Simulation summary

optB88-vdW//rev-vdW-DF2 run on AlHI₂(a) → AlHI(a) + I(a) on the Cu(111) facet (remark: this method puts whole depositions too far uphill; an adsorbate has partly split) finished: reaction energy with each species adsorbed separately = 0.04 eV
LAK on r2SCAN geometries run on cubic In₂O₃ (space group Ia-3) in which H replaces 2.08% of the O atoms (9.5×10²⁰ cm⁻³), periodic array of neutral dopants, at the undoped r2SCAN lattice, no spin-orbit coupling (remark: the same calculation in HSE06 missed its lab check) finished: theoretical doping-induced band gap change between the host-like band edges = 0.223 eV
transition-state theory on PBE0-D3(BJ)//ωB97M-V run on gas-phase reaction CoCp(CO)2 + NH3 → Co(NH2)(CO)2 + CpH (remark: not checked against measurements; the products need a change of spin; the barrier from the reactants' complex may be much higher) finished: log10(k′/s⁻¹), with k′ the pseudo-first-order rate constant at 100 Pa co-reactant and 200 °C = -17.3, log10(k′/s⁻¹), with k′ the pseudo-first-order rate constant at 100 Pa co-reactant and 300 °C = -13.9, log10(k′/s⁻¹), with k′ the pseudo-first-order rate constant at 100 Pa co-reactant and 400 °C = -11.4
LAK on r2SCAN geometries run on amorphous In-Ga-O with In:Ga = 3:1, O atom (bonded to 4 In; to 3 In without the defect; 3.67 Å from the defect) at an O vacancy holding one H (charge -1; as H on metal; the missing O was bonded to 1 In and 2 Ga; nearest metals Ga at 1.8 Å, In at 2.0 Å, Ga at 2.7 Å, Ga at 3.0 Å and Ga at 3.5 Å) (remark: such values missed their lab check; a learned potential made the glass; it may ionize in a larger cell; metals trap two of the electrons, and in HSE06 such forms are almost never as stable as charge +1) finished: ¹⁷O quadrupole coupling constant (C_Q) = -2.24 MHz
HSE06 + Boltzmann transport with a constant relaxation time run on LaAu2 in P6/mmm, r2SCAN structure (remark: the same calculation in r2SCAN missed its lab check on Hall coefficients for a constant mean free path; the lattice has imaginary phonons at 295 K in one or more functionals) finished: ordinary Hall effect (OHE) coefficient in a weak a-axis magnetic field at 295 K (negative for electrons) = 0.244 ×10⁻¹⁰ m³/C, normal Hall coefficient at 295 K in a weak magnetic field parallel to c (negative for n-type conduction) = 0.108 ×10⁻¹⁰ m³/C, ordinary RH at 295 K (low-field limit, directional average, negative if electron-like) = 0.199 ×10⁻¹⁰ m³/C
r2SCAN with semicore states run on amorphous Ga-Zn-O with Ga:Zn = 1:5, Zn atom (bonded to 4 O at 1.89 to 2.03 Å), defect-free, quenched sample 1 (remark: such values missed their lab check; a learned potential made the glass) finished: ⁶⁷Zn quadrupole coupling constant (C_Q) = -6.0 MHz
HSE06 on r2SCAN+rVV10 geometries run on polar orthorhombic (Pca21) Hf0.5Zr0.5O2 with Ca on 3.12% of the cation sites and compensating vacancies on 1.56% of the O sites, (001) film at -1% biaxial strain, one quasi-random Zr16Hf15CaO63 cell, lowest unconstrained path found for polarization reversal in 32 formula units finished: theoretical bandgap energy (at the transition state) = 5.24 eV
r2SCAN+rVV10 run on low-cristobalite SiO₂(101) (single-silanol coverage: 4.9 nm⁻²), band of the O-H stretch of weakly hydrogen-bonded OH bonded to Si (one mode per cell) at the reacting site after the step O-H* + SiMe2(NMe2)2 → O-SiMe(NMe2)2* + CH4, 1.6 nm² cell (remark: not checked against measurements; the product may have lower forms) finished: IR intensity per cell with the field normal to the surface = 10 km/mol
PBE0-D3(BJ) run on gas-phase reaction SiH3(NiPr2) + HF → SiH2F(NiPr2) + H2 finished: reaction enthalpy ΔHr at T = 298 K = -135.0 kJ mol⁻¹, reaction entropy at 298 K and 1 bar = -31 J/(mol K)
rev-vdW-DF2 run on reaction AlH2(N(CH3)2)* → AlH2* + N(CH3)2* on Al-terminated θ-CuAl2(001) (remark: this method puts whole depositions too far uphill) finished: reaction energy with each species adsorbed separately = 0.42 eV
LAK on r2SCAN geometries run on amorphous 5:1:3 indium-gallium-zinc oxide, H atom (of a hydroxyl; nearest O at 0.996 and 1.71 Å; its O has Zn at 2.03 Å (which has 4 O), Zn at 2.08 Å (4 O), In at 2.28 Å (6 O)) at interstitial H (charge +1; as a hydroxyl; nearest metals Zn at 2.3 Å, Zn at 2.6 Å, In at 2.6 Å, In at 2.6 Å and Ga at 2.8 Å) (remark: such values missed their lab check, which had only other elements; a learned potential made the glass) finished: nuclear quadrupole coupling constant C_Q of ²H = 0.200 MHz, EFG asymmetry parameter η = 0.06
scalar-relativistic r2SCAN run on single gas-phase pair of neutral Sr and W atoms, lowest electronic state found, relative to the separate atoms (remark: not checked against measurements; lacks spin-orbit coupling, which matters here) finished: interatomic potential at 1.1 Å = 144.0 eV, interatomic potential at 1.2 Å = 92.90 eV, interatomic potential at 1.3 Å = 60.73 eV, interatomic potential at 1.4 Å = 39.64 eV, interatomic potential at 1.5 Å = 25.46 eV, interatomic potential at 1.6 Å = 16.16 eV
ωB97M(2)//PBE0-D3(BJ) run on gas-phase reaction Ti(NMe2)3(OtBu) → Ti(NMe2)2(OtBu) + NMe2 (remark: not checked against measurements) finished: bond dissociation enthalpy (BDE) at 298 K = 333.1 kJ mol⁻¹
r2SCAN run on hydrogen at the Σ3 (110) twist boundary in body-centered cubic molybdenum, one solute atom per 0.84 nm² (remark: not checked against measurements) finished: FS segregation energy with the solute in its most stable site on either fracture surface, interstitial site in bulk Mo as zero (negative = bound) = -1.39 eV
ωB97M-V without VV10//ωB97X-D3(BJ) run on gaseous GeH2Cl, name: chlorogermyl radical finished: permanent dipole moment (PDM) = 1.87 D
ωB97M-V//ωB97X-D3(BJ) run on gas-phase unimolecular decomposition of the MoF₃(NH₂) cation to the MoF₃ cation and neutral NH₂ (remark: not checked against measurements) finished: energy of dissociation at 0 K = 4.18 eV
r2SCAN run on ordinary Ga–O bond in the vicinity of the interface of amorphous HfO₂ on amorphous InGa₃Zn₂O₈, 2.2 Å into the amorphous InGa3Zn2O8 from interface 1, total charge 0, reaction: Ga-O + NH3 → Ga-NH2 + H-O (remark: one path at one site in one model; more than one step, with one saddle converged; the products have a lower arrangement; only H's modes are counted, with one too many at the saddle; not checked against measurements) finished: zero-point vibrational energy (ZPVE) correction to the forward barrier height, with H = -0.022 eV, ZPE(TS) − ZPE(initial state), D isotope = -0.016 eV, change in reverse barrier height due to zero-point energy, H case = 0.000 eV, ΔZPE of the reverse barrier with deuterium = 0.000 eV, change in reaction energy due to zero-point energy, for hydrogen = -0.022 eV, ZPE correction to the reaction energy (D) = -0.016 eV
ωB97M-V//ωB97X-D3(BJ) run on gaseous C5Me5⁺, cation of: pentamethylcyclopentadienyl radical finished: 2S+1 (ground state) = 3
r2SCAN+rVV10//rev-vdW-DF2 run on CH₃NCH₂/Al₃Sc(111) with mixed Al/Sc termination (remark: the same calculation in rev-vdW-DF2 missed its lab check) finished: Ead (negative = bound) = -2.21 eV, formation energy w.r.t. CH₄(g) + NH₃(g) + H₂(g) = 1.28 eV
r2SCAN+rVV10 run on magnesium- and hafnium-codoped wurtzite AlN, with 8.33% and 8.33% of cation sites occupied, respectively, (0001) film at 0% biaxial strain, one quasi-random Al40Mg4Hf4N48 cell finished: effective coordination of Al atoms = 4.0, average bond distance of Al to its bonded neighbors = 1.896 Å, effective coordination of Mg atoms = 4.0, average bond distance of Mg to its bonded neighbors = 2.053 Å, effective coordination of Hf atoms = 4.0, average bond distance of Hf to its bonded neighbors = 2.038 Å
LAK on r2SCAN geometries run on amorphous In-Ga-Zn oxide (In:Ga:Zn = 2:2:1), O atom (bonded to 1 In and 2 Ga; to 1 In, 2 Ga and 1 Zn without the defect; 2.64 Å from the defect) at interstitial H (charge -1; as H on metal; nearest metals Ga at 1.7 Å, Zn at 1.7 Å, In at 3.0 Å, Ga at 3.0 Å and In at 3.2 Å) (remark: such values missed their lab check; a learned potential made the glass; usually not the lowest form at this charge; includes a lasting rearrangement of the glass) finished: ¹⁷O quadrupole coupling constant (C_Q) = 4.61 MHz
a collision-limit estimate on ωB97M-V//PBE0-D3(BJ) run on gas-phase reaction Bi(tBu)3 → Bi(tBu)2 + tBu (remark: not checked against measurements) finished: upper bound on log10(k∞/s⁻¹) at 200 °C = 2.8, upper bound on log10(k∞/s⁻¹) at 300 °C = 6.0, upper bound on log10(k∞/s⁻¹) at 400 °C = 8.2
rev-vdW-DF2 run on an adlayer of CN on Si/Ti-terminated Ti5Si3(0001), 1.44 nm² cell (remark: the program warned about an electronic state) finished: electron work function at a surface coverage of 4.2 nm⁻² = 4.97 eV, average Bader charge per adsorbate at a coverage of 4.2 nm⁻² = -1.94 e
optB88-vdW//rev-vdW-DF2 run on reaction 1/2 [RuCl2(CO)3]2(g) + HCHO(g) → Ru(s) + 4 CO(g) + 2 HCl(g) (remark: this method missed its lab check, putting depositions too far uphill) finished: ΔE_rxn (electronic) = 3.64 eV, reaction free energy ΔG(T = 200 °C, pi = 1 bar for each gas) = 0.18 eV, reaction free energy ΔG(T = 300 °C, pi = 1 bar for each gas) = -0.46 eV, reaction free energy ΔG(T = 400 °C, pi = 1 bar for each gas) = -1.09 eV